Task: estimate the r²SCAN result for hexagonal TaP [P-6m2].
Answer: density 11.15 g/cm³, cohesive energy 6.69 eV/atom and states at Fermi level 0.14 per eV per atom
In the lab, TaP (I41md) shows a density of 11.1 g/cm³ (given as specific gravity).